Calculated properties

When NbNiCuAl in F-43m is calculated with PBEsol (remark: without LO-TO splitting), the highest phonon wavenumber at q = 0 (without LO–TO splitting) is 289 cm⁻¹.

We ran PBEsol on CsFS2Th in #11 (remark: without LO-TO splitting) and found that its highest phonon wavenumber at q = 0 (without LO–TO splitting) is 448 cm⁻¹.

We ran Stillinger-Weber (force field) on ordered Hg0.6Zn0.4Te in #119 (remark: without LO-TO splitting) and found that its highest phonon wavenumber at q = 0 (without LO–TO splitting) is 258 cm⁻¹.

When Al2Cu2Ni in #8 is calculated with EAM (force field) (remark: without LO-TO splitting), the highest phonon wavenumber at q = 0 (without LO–TO splitting) is 298 cm⁻¹.

When ZrAuCu in P-6m2 is calculated with MACE-MPA-0 (machine-learned potential) (remark: without LO-TO splitting), the highest phonon wavenumber at q = 0 (without LO–TO splitting) is 204 cm⁻¹.

We ran PBEsol on Nb4AlSiC2 in P-6m2 (remark: without LO-TO splitting) and found that its highest phonon wavenumber at q = 0 (without LO–TO splitting) is 635 cm⁻¹.

When AuBa4Sr in #11 is calculated with PBEsol (remark: without LO-TO splitting), the highest phonon wavenumber at q = 0 (without LO–TO splitting) is 99 cm⁻¹.

We ran PBEsol on Pb4SnSe2Te3 in I4mm (remark: without LO-TO splitting) and found that its highest phonon wavenumber at q = 0 (without LO–TO splitting) is 130 cm⁻¹.

We ran SevenNet-l3i5 (machine-learned potential) on O6Pd2Zr in #162 (remark: without LO-TO splitting) and found that its highest phonon wavenumber at q = 0 (without LO–TO splitting) is 691 cm⁻¹.

We ran PET-MAD-S 1.6 (machine-learned potential) on TiTaNbRu3 in P4mm (remark: without LO-TO splitting) and found that its highest phonon wavenumber at q = 0 (without LO–TO splitting) is 237 cm⁻¹.

When Ti4Co5Ag in P4/mmm is calculated with SevenNet-l3i5 (machine-learned potential) (remark: without LO-TO splitting), the highest phonon wavenumber at q = 0 (without LO–TO splitting) is 251 cm⁻¹.

When AuAg5Zn6 in C2/m is calculated with PET-MAD-S 1.6 (machine-learned potential) (remark: doubtful; without LO-TO splitting), the highest phonon wavenumber at q = 0 (without LO–TO splitting) is 169 cm⁻¹.

When AuCuPt2 in #194 is calculated with PET-MAD-S 1.6 (machine-learned potential) (remark: without LO-TO splitting), the highest phonon wavenumber at q = 0 (without LO–TO splitting) is 245 cm⁻¹.

When Au2InZn2 in #127 is calculated with PBEsol+SOC (remark: without LO-TO splitting), the highest phonon wavenumber at q = 0 (without LO–TO splitting) is 185 cm⁻¹.

When CoPdSi in P4/nmm is calculated with PBEsol (remark: without LO-TO splitting), the highest phonon wavenumber at q = 0 (without LO–TO splitting) is 424 cm⁻¹.

We ran MACE-MPA-0 (machine-learned potential) on Fe5Ni7 in #12 (remark: without LO-TO splitting) and found that its highest phonon wavenumber at q = 0 (without LO–TO splitting) is 251 cm⁻¹.

When Sc5S2 in C2/c is calculated with PBEsol (remark: without LO-TO splitting), the highest phonon wavenumber at q = 0 (without LO–TO splitting) is 345 cm⁻¹.

We ran PBEsol on Mo2NbW in #216 (remark: without LO-TO splitting) and found that its highest phonon wavenumber at q = 0 (without LO–TO splitting) is 248 cm⁻¹.

When AsBa2NZn in #11 is calculated with PBEsol (remark: without LO-TO splitting), the highest phonon wavenumber at q = 0 (without LO–TO splitting) is 541 cm⁻¹.

When AuCaInMg in #36 is calculated with PET-OMAD-S (machine-learned potential) (remark: without LO-TO splitting), the highest phonon wavenumber at q = 0 (without LO–TO splitting) is 236 cm⁻¹.

When ZrSn2S2Se4 in Cm is calculated with PET-MAD-S 1.6+D3(BJ) (machine-learned potential) (remark: without LO-TO splitting), the highest phonon wavenumber at q = 0 (without LO–TO splitting) is 314 cm⁻¹.

When Ag4AlAu5 in #123 is calculated with PET-MAD-S 1.6 (machine-learned potential) (remark: without LO-TO splitting), the highest phonon wavenumber at q = 0 (without LO–TO splitting) is 270 cm⁻¹.

We ran PET-OMat-S (machine-learned potential) on CScSeY in #186 (remark: without LO-TO splitting) and found that its highest phonon wavenumber at q = 0 (without LO–TO splitting) is 542 cm⁻¹.

When Cs3Rb2AuBi2 in R-3m is calculated with PBEsol (remark: without LO-TO splitting), the highest phonon wavenumber at q = 0 (without LO–TO splitting) is 140 cm⁻¹.

We ran PBEsol on Ba4BrHN2 in #166 (remark: without LO-TO splitting) and found that its highest phonon wavenumber at q = 0 (without LO–TO splitting) is 717 cm⁻¹.

When PdZrWSe6 in Cm is calculated with rVV10 (remark: without LO-TO splitting), the highest phonon wavenumber at q = 0 (without LO–TO splitting) is 248 cm⁻¹.

When Rb2Se4Sn2Sr in #12 is calculated with PET-OMat-S (machine-learned potential) (remark: without LO-TO splitting), the highest phonon wavenumber at q = 0 (without LO–TO splitting) is 192 cm⁻¹.

When AlCuGa in #129 is calculated with PET-OMat-S (machine-learned potential) (remark: without LO-TO splitting), the highest phonon wavenumber at q = 0 (without LO–TO splitting) is 295 cm⁻¹.

When Co2FeNi2 in #160 is calculated with PBEsol (remark: without LO-TO splitting), the highest phonon wavenumber at q = 0 (without LO–TO splitting) is 291 cm⁻¹.

When Al2Cu4Ni in #8 is calculated with PBEsol (remark: without LO-TO splitting), the highest phonon wavenumber at q = 0 (without LO–TO splitting) is 391 cm⁻¹.

When AuNiPt4 in #123 is calculated with PET-OMat-S (machine-learned potential) (remark: without LO-TO splitting), the highest phonon wavenumber at q = 0 (without LO–TO splitting) is 232 cm⁻¹.

When Fr2I5Tl3 in #12 is calculated with PBEsol (remark: without LO-TO splitting), the highest phonon wavenumber at q = 0 (without LO–TO splitting) is 75 cm⁻¹.